| Crystal | Symmetry | Theory | Maximum magnetic moment on an individual atom [μB] | Magnetisation μ_0M [T] | Absolute spin polarisation at the Fermi level [%] | min(E_non-FM) − E_FM [meV per magnetic atom] |
|---|---|---|---|---|---|---|
| MnRe3C | P63mc | DFT-r2SCAN | 3.53 | 0.00 | 0.00 | -68 |